When the reactant complex of the gas-phase protolysis Ga(C2H5)(OH)2 + H2O → Ga(OH)3 + C2H6 (singlet) is calculated with r2SCAN-D4//ωB97X-D3(BJ) (remark: not checked against measurements), the H(298 K) − ΣH(free reactants, 298 K) is -60.8 kJ/mol.
When monoclinic (P21/c) Hf0.5Zr0.5O2 with Sc on 3.12% of the cation sites and F on 1.56% of the anion sites (stress-free, one quasi-random Zr16Hf15ScO63F cell) is calculated with DFT-r2SCAN (remark: not checked against measurements), the ε∞ (mean) is 4.67.
When the gas-phase reaction Al(CH3)Br2 → Al(CH3)Br + Br is calculated with a collision-limit estimate on r2SCAN-D4//PBE0-D3(BJ) with Lindemann falloff (remark: not checked against measurements), the log10(k_max / s⁻¹) at 300 °C in 100 Pa N2, with k_max an upper bound on the rate constant is -21.4.
When the reaction Si-H + H2S → Si-SH + H2 of one molecule with one Si-H bond in H12Si108 model of a-Si:H with 10% H (one bond, 1.49 Å, low-TS site, attacked Si: 1 H, 3 Si, leaving H: 1 Si) is calculated with PBE0-D3(BJ) on r2SCAN+rVV10 geometries (remark: barely checked against measurements; a learned potential made the glass; other bonds change too; probably about 0.2 eV too low, to judge by coupled cluster on molecules), the transition-state energy above the molecule's lowest state beside the bond is 1.59 eV.
We ran RPBE//rev-vdW-DF2 on Ti(N(CH3)2)2Cl2 adsorbed on Al-terminated Al3Ti(110) precovered with 17.1 Al per nm² (slab cell with a surface area of 1.4 nm²) (remark: the same calculation in rev-vdW-DF2 missed its lab check on clean surfaces) and found that its adsorption energy, with more negative values meaning stronger binding is 0.68 eV and its change in adsorbate binding energy from the clean surface (positive = weakened, negative = strengthened) is 0.84 eV.
When a ligand-exchange intermediate for CuI(g) + TiCl4(g) → CuCl(g) + TiCl3I(g) (singlet, with both the reactant and the product bonds) is calculated with ωB97X-D3(BJ), the Ti–I distance (bond formed in the reaction) is 2.73 Å and the Mayer bond order of the Ti–I bond formed in the reaction is 0.78.
When vacancy-mediated migration of magnesium in Mo3Al (Pm-3n) (Mo sublattice, paired with V_Mo, rich limits at the elemental references or the onset of spontaneous vacancy formation, other compounds not considered) is calculated with RPBE on r2SCAN geometries (remark: the same calculation in r2SCAN missed its lab check; an upper bound; diffusion in real samples may be far faster), the activation energy of diffusion with equilibrium vacancies, Mo-rich is 5.62 eV and the activation energy of diffusion with equilibrium vacancies, Al-rich is 5.31 eV.
We ran LAK on r2SCAN geometries on an In atom (bonded to 6 O; to 5 O without the defect; 3.95 Å from the defect) at an O vacancy with one H 4.1 Å away (charge +1; as H on metal; the missing O was bonded to 4 In; the metals nearest to the vacant site are In at 2.2 Å, In at 2.3 Å, In at 2.5 Å, In at 2.7 Å and Zn at 2.9 Å) in amorphous In-Zn mixed oxide with a molar In-to-Zn ratio of 5:1 (remark: such values missed their lab check, which had only other elements; a learned potential made the glass) and found that its ¹¹⁵In C_Q is 249 MHz.
When the point defect Ag_Sn in rutile SnO2 (P42/mnm) (charge -1, spin 1, about D2h symmetry, nucleus: Sn with 6 O at 2.02 to 2.08 Å, 3.71 Å from the atom with the most spin, mean of 4 alike) is calculated with DFT-HSE06, the ∫(ρ↑ − ρ↓) dV over the atom's Voronoi cell is 0.001 electrons, the l = 0 projected spin population in the atom's PAW sphere is -0.001 electrons, the d contribution to the site's PAW-sphere spin magnetisation is 0.003 electrons and the atomic f spin population ρf (PAW sphere) is 0.001 electrons.
We ran ωB97M-V/C-PCM//B3LYP-D4 on the aqueous cleavage of the B-O bond of [B(OH)F2-OSiH3]⁻ (a cluster model of borosilicate glass) by HF with H3O⁺ (3 additional explicit waters, 1 M preassociated etchant, dissociative mechanism) (remark: this method missed its lab check) and found that its Gibbs energy change ΔG for forming the prereaction complex from the separated reactants at 25 °C is -30.7 kJ/mol and its G(product complex) − G(separated reactants) at 25 °C is -43.3 kJ/mol.
When Na on Ga's site in beta-Ga2O3 (C2/m) (on the Ga site with 6 O neighbours at a mean 2.00 Å, net spin 2 μB at charge +2 and 1 μB at charge +1) is calculated with DFT-r2SCAN (remark: one charge would lose its carrier to a band), the mass-weighted atomic displacement between the relaxed +2 and +1 charge states is 1.97 amu^½ Å and the maximum atomic displacement between charge states +2 and +1 is 0.16 Å.
We ran rev-vdW-DF2 on SiCl4* → SiCl3* + Cl* on Si-terminated IrSi(011) (b < a < c) with 10.2 P nm⁻² preadsorbed (slab cell with a surface area of 1.57 nm²) (remark: DFT didn't follow the whole path) and found that its TS Si···Cl distance (bond cleavage) is 2.60 Å, its imaginary frequency of the transition state (magnitude, rigid slab) is 70 cm^-1, its net Bader charge of the adsorbate at the transition state is -0.13 e and its ZPVE correction to the forward barrier height is -0.02 eV.
We ran rev-vdW-DF2 on the TS for B hopping inward at Ni(111) in its ferromagnetic state (2.1 B atoms per nm², between the lowest-energy site up to 2.15 Å below the surface and the lowest-energy site 2.15–4.3 Å below it) and found that its vertical offset of B above the highest atoms of the clean substrate is -1.32 Å, its shortest B–Ni distance is 1.90 Å, its B Bader charge is 0.09 e and its change in the total magnetic moment of the slab is -2.2 μ_B.
When the F_i-W_In associate in InGaZnO4 (P2/m) (Ga and Zn ordered in rows, charge +1, spin 1/2, on the In site with 6 O at a mean 2.19 Å, about Cs symmetry, nucleus: Zn with 4 O at 1.96 to 2.05 Å, 3.52 Å from the atom with the most spin, mean of 2 alike) is calculated with DFT-HSE06 (remark: sensitive to the k-mesh; the isotropic part lacks core polarization), the ⁶⁷Zn HFC tensor eigenvalue of least magnitude is 1.64 MHz, the intermediate-magnitude principal value of the ⁶⁷Zn hyperfine tensor is 1.69 MHz and the principal component of A(⁶⁷Zn) with the largest absolute value is 2.09 MHz.
We ran HSE06-D3(BJ)//r2SCAN+rVV10 on the reaction N-H* + TiCl4 → N-TiCl3* + HCl (first ligand exchange) on GaN(10-10) with every surface Ga capped by one NH2 and every surface N by one H (A_cell = 0.99 nm²) (remark: not checked against measurements) and found that its adsorption energy prior to reaction (negative values indicate binding) is -2.14 eV, its reaction energy from separated reactants to separated products is -1.00 eV, its energy of reaction with all products still adsorbed, relative to the isolated reactants is -1.51 eV and its desorption energy of the gaseous byproduct is 0.51 eV.
We ran rev-vdW-DF2 on SiHCl3 adsorbed on Ni/Si-terminated NiSi(111) precovered with 1.9 dmap per nm² (1.54 nm² cell, dmap: 1-dimethylamino-2-propoxide) (remark: the layer has a lower arrangement that the search missed) and found that its maximum Cl–Si bond distance in the adsorbate is 2.06 Å and its d(Si–H) in the adsorbate is 1.48 Å.
When the elementary step PF2* + * → PF* + F* on NiAl(100) with Al termination is calculated with harmonic transition-state theory on RPBE//rev-vdW-DF2 (remark: an adsorbate has partly split; further bonds break past the saddle), the log₁₀ of the forward rate constant kf (s⁻¹) at 200 °C is 13.0, the log₁₀ of the forward rate constant kf (s⁻¹) at 300 °C is 13.0 and the log₁₀ of the forward rate constant kf (s⁻¹) at 400 °C is 13.0.
When an ordered monolayer of the carboxylic acid C8H8O2 (R-COOH → RCOO* + ½ H2, R = benzyl) on pristine (110) facet of W is calculated with r2SCAN+rVV10 on rev-vdW-DF2 geometries (remark: this kind of calculation missed its lab check; at one density or more, a carboxylate has bent over, and binds through its carbon too), the coverage Γ of lowest E per molecule (tested at 3.54, 4.04 and 4.72) is 3.54 molecules/nm².
When an O atom (bonded to 1 In, 1 Ga and 2 Zn; 3.32 Å from the defect) at an O vacancy holding two H (charge +2; as one H on metal and a hydroxyl; the missing O was bonded to 2 In and 1 Zn; nearest metals In at 1.8 Å, Zn at 2.5 Å, Zn at 2.7 Å, In at 2.8 Å and Zn at 3.2 Å) in amorphous InGaZnO_x (In/Ga/Zn molar ratio 2/1/2) is calculated with DFT-r2SCAN (remark: such values missed their lab check; a learned potential made the glass; the structure isn't a minimum in HSE06; includes a lasting rearrangement of the glass), the C_Q(¹⁷O) is 1.73 MHz and the quadrupolar asymmetry parameter ηQ is 0.42.
We ran r2SCAN+rVV10//rev-vdW-DF2 on the reaction Rh(EtCp)(cod)* → Rh(cyclo[CH2CH2CHCHCH2CHCHCH])(EtCp)* + H* on Rh(211) precovered with 7.9 NH per nm² (1.78 nm² cell, cod: 1,5-cyclooctadiene) (remark: the same calculation in rev-vdW-DF2 missed its lab check on clean surfaces' barriers; any barrier to entering the layer is left out; the slab's lower magnetic state isn't used) and found that its Ea,app (from the gas-phase reactant) is -0.30 eV.
We ran RPBE ΔSCF on r2SCAN+rVV10 geometries on a C atom (in C2H6In; bonded to 3 H and In; one of 2 alike) of the adsorbed product of the step InMe3 → InMe2* + Me* on bare TiN(100) (coverage 0.86 per nm²) (remark: its lab check passed, but had no case like this; the product may have lower forms) and found that its C 1s core-level binding energy relative to EF (calibrated against one experimental peak) is 283.75 eV.
When the decomposition of adsorbed SiH2I2 to adsorbed SiHI2 and adsorbed H on silicon-terminated Mo3Si(110) with 8.9 preadsorbed silicon atoms per square nanometer (slab cell with a surface area of 1.35 nm²) is calculated with rev-vdW-DF2 (remark: not checked against measurements; an adsorbed state may be short-lived), the ΔEr (each adsorbed species calculated separately) is -0.95 eV.
When interstitial H in amorphous Ga-Zn oxide (Ga:Zn = 1:2) (156-atom sample no. 3) is calculated with r2SCAN + transition-state theory (remark: a learned potential made the glass; the activation energy is too high, to judge by measurements), the base-10 logarithm of the diffusivity prefactor D0 in cm²/s in the +1 charge state, 100–400 °C is -1.5.
When a freestanding ZrO2 membrane with (-111) faces and 6 cation layers, derived from the monoclinic P21/c polymorph (2 substitutional Gd (Zr site, second cation layer) and 1 V_O per 44 Å² supercell, clean slab) is calculated with r2SCAN on r2SCAN+rVV10 geometries (remark: the same calculation in r2SCAN+rVV10 missed its lab check; includes a move of the O vacancy to the surface), the segregation energy relative to the film center (negative if favorable) is -0.502 eV per Gd.